Calculated properties

Formula & Space group & Method & Remark & Result \\
\hline
C16H13NO3S & P-1 & r2SCAN + spin-orbit coupling & - & valence spin splitting 0.00 meV; valence spin splitting coefficient α 0.00 eV Å; conduction spin splitting 0.00 meV; conduction spin splitting coefficient α 0.00 eV Å \\
TaCoNiRh & Pmmm & r2SCAN & - & resistivity times mean free path along worst axis 26.8 ×10⁻¹⁶ Ω m²; spin polarisation of current -37 % \\
WMo$_2$ & Fmmm & r2SCAN & - & mean Bader basin volume (W) 16.4 Å³; mean Bader basin volume (Mo) 15.4 Å³ \\
NbMn$_3$ & R$\bar{3}$m & r2SCAN & - & states at the Fermi level 0.71 per eV per atom \\
ZrTa$_2$P & Cmcm & r2SCAN & - & shear modulus 106 GPa; Young's modulus 268 GPa; Poisson ratio 0.26; density 11.5 g/cm³; hydrostatic bulk modulus 190 GPa; universal anisotropy index 0.11 \\
Mg$_2$Zn$_{17}$ & R$\bar{3}$m & r2SCAN & - & interband ε2 (3 eV) 11; interband ε2 (5 eV) 2.0 \\
Sc$_2$CoGa$_2$ & C2/m & r2SCAN & metallic, and in good metals electrons carry most of the heat & bulk over shear modulus 2.24; longitudinal sound speed 5.17 km/s; transverse sound speed 2.74 km/s; mean sound speed 3.06 km/s; Debye temperature 352 K; minimum lattice thermal conductivity 0.88 W/(m K) \\
ErAu & Cmcm & r2SCAN & - & electrons per atom (filled shells, Er 5d) 2.2; band centre from the Fermi level (filled shells, Er 5d) -2.61 eV; electrons per atom (filled shells, Au 5d) 9.5; band centre from the Fermi level (filled shells, Au 5d) -5.33 eV \\
Fr$_4$Pa$_3$Si$_4$O$_{17}$ & C2/m & r2SCAN & - & states at the Fermi level per eV per atom of its element (Pa 6d) 0.004; states at the Fermi level per eV per atom of its element (Pa 5f) 3.54; states at the Fermi level per eV per atom of its element (Si 3p) 0.001; states at the Fermi level per eV per atom of its element (O 2p) 0.001 \\
BaPtSi & P2$_1$/c & r2SCAN & - & nearest neighbours (Pt–Si) 2.34 Å; nearest neighbours (Ba–Pt) 3.18 Å \\
Ta$_2$CoB$_2$ & P4/mbm & r2SCAN & - & states at Fermi level with spin-orbit coupling 0.30 per eV per atom; cohesive energy with spin-orbit coupling 7.11 eV/atom \\
Ti$_2$IrIn & P4/mmm & r2SCAN & - & resistivity times mean free path along worst axis 31.4 ×10⁻¹⁶ Ω m² \\
NaSbPo$_2$ & C2/c & r2SCAN+rVV10 & - & reflectance (450 nm) 55 %; reflectance (550 nm) 56 %; reflectance (633 nm) 55 %; reflectance (650 nm) 55 % \\
ScZrFeSi2 & C2/m & r2SCAN & - & states at the Fermi level per eV per atom of its element (Sc 3d) 0.82; states at the Fermi level per eV per atom of its element (Zr 4d) 0.50; states at the Fermi level per eV per atom of its element (Fe 3d) 0.65; states at the Fermi level per eV per atom of its element (Si 3p) 0.12 \\
Mn4Pd5Ag & Pmmm & r2SCAN & - & elastic constant (C11) 219 GPa; elastic constant (C12) 124 GPa; elastic constant (C13) 73.8 GPa; elastic constant (C22) 194 GPa; elastic constant (C23) 127 GPa; elastic constant (C33) 207 GPa \\
EuFeTeO$_6$ & P$\bar{3}$1c & r2SCAN+U & - & energy above hull 0.0 meV/atom; density 6.16 g/cm³; formation energy with spin-orbit coupling -1.999 eV/atom \\
LaFeRu & Imma & r2SCAN & - & largest spin moment within a sphere 2.94 μB; best other order less best altermagnet -159 meV per magnetic atom \\
Sr4YS5 & I4/m & r2SCAN+rVV10 & - & permittivity at 633 nm (ε1) 2.4; permittivity at 633 nm (ε2) 0.29 \\
FrReF$_6$ & R$\bar{3}$m & r2SCAN & - & field gradient Vzz (F) 10.1 ×10²¹ V/m²; field gradient's asymmetry (F) 0.42 \\
CaIrPtSi$_2$ & I$\bar{4}$m2 & r2SCAN & metallic, and in good metals electrons carry most of the heat & bulk over shear modulus 1.73; longitudinal sound speed 5.26 km/s; transverse sound speed 3.01 km/s; mean sound speed 3.34 km/s; Debye temperature 389 K; minimum lattice thermal conductivity 0.96 W/(m K) \\
MnCo$_2$Ru & P4/mmm & r2SCAN & - & formation energy 0.0 eV/atom \\
Na$_2$CdMnBr$_6$ & R3 & r2SCAN+U+rVV10 & - & mean spins with what they induce (Mn) 5 μB \\
La$_4$RuTe$_3$ & P2/c & r2SCAN+rVV10 & - & mean Bader charge (La) 1.47 e; mean Bader charge (Ru) -1.98 e; mean Bader charge (Te) -1.30 e \\
Y$_3$Pt$_8$Ag & R3m & r2SCAN & - & shear modulus 70.4 GPa; Young's modulus 186 GPa; Poisson ratio 0.32; density 14.6 g/cm³; hydrostatic bulk modulus 174 GPa; universal anisotropy index 0.28 \\